DFT results

At the PBE+D3(BJ) level, NbReS$_{2}$Se$_{2}$ (P$\bar{6}$m2) (at a pressure of 6 GPa) shows an a-axis lattice constant of 3.235 angstrom, a lattice constant c of 11.50 angstrom, a theoretical density of 7.987 g/cm³, an average nearest-neighbor distance of 2.467 angstrom and an avg. NN distance at the Nb site (6 neighbors) of 2.548 angstrom. At the rev-vdW-DF2 level, MoTe$_{4}$Zr (P2/m) shows an electronic density of states near the Fermi level (within about 0.2 eV) of 0.707 states/eV per atom. According to AM05, cubic cesium lead bromide (Pm$\bar{3}$m) ((001) biaxial strain, ε = +1.5%) has a CBM effective mass of 0.22 m₀. According to SCAN, europium(II) hydride (Pnma) ((001)-plane biaxial strain: +1.5%, cell clamped out of plane) has a net magnetization of 2.3 μB per atom. According to GGA-PBE, Fe$_{2}$P$_{2}$SiZr$_{3}$ (Cmcm) has a formation energy from the elements of -1.0 eV/atom. According to r²SCAN, cubic perovskite PTO has a calculated band gap of 1.9 eV. At the LAK level, N$_{8}$Si$_{3}$Zr$_{3}$ (R3) shows a hole effective mass m$_{h}$* harmonically averaged over directions of 2.009 m₀. At the WC level, Al$_{3}$As$_{3}$GaSb (R3m) (remark: doubtful: the gap is so narrow that the bands may be crossed or inverted) shows a calculated smallest valence-to-conduction band gap at the same k-point of 0.129 eV. According to SevenNet-0 (machine-learned potential), CHf$_{2}$N$_{2}$V (P$\bar{3}$m1) has a formation energy from the elements of -1.2 eV/atom. According to PET-MAD-S 1.6 (machine-learned potential), Ga3AlN2P2 (Cmm2) has a K$_{0}$ of 119 GPa. At the GGA-PBE level, Co$_{4}$Fe$_{2}$MnNi$_{5}$ (Pmm2) ((001) biaxial strain, ε = -0.8%) shows an electronic density of states near the Fermi level (within about 0.4 eV) of 1.004 states/eV per atom, a spin polarization near the Fermi level of -35.27 %, a highest spin moment of any atom of 3.016 μ_B, a strain energy per atom of 1.063 meV/atom and a mean biaxial stress (tension positive) of -1.878 GPa. At the GGA-PBE level, Mo2RhPtAl4 (R-3m) (at 12 GPa) (remark: doubtful) shows a spin polarization near the Fermi level of -27.88 %. According to GGA-PBEsol, AgAlSSe (R3m) (-3% biaxial strain in the (0001) plane) has a volume per atom of 22 Å³/atom. According to GGA-PBEsol, La$_{2}$NiS$_{6}$Si (P4/mmm) (at a pressure of 5 GPa) has an a-axis lattice constant of 4.465 angstrom, a lattice constant c of 8.888 angstrom, a theoretical density of 5.220 g/cm³ and an average nearest-neighbor distance of 2.394 angstrom. According to r²SCAN, CuLa$_{4}$O$_{8}$V (Cmmm) has a highest spin moment of any atom of 1.730 μ_B. According to PET-OMat-S (machine-learned potential), CrN$_{5}$NbW$_{3}$ (P3m1) (remark: without LO-TO splitting) has a highest optical phonon frequency at Γ of 633 cm^-1.